DFT results

r²SCAN predicts that CrW6Mo2 (No. 71) has an average bond length from W to its 8 closest atoms of 2.719 Å.
GGA-PBEsol gives Sn2W3TaHf2 (No. 8) an average bond length from W to its 8 closest atoms of 2.821 Å and an average bond length from Ta to its 8 closest atoms of 2.831 Å.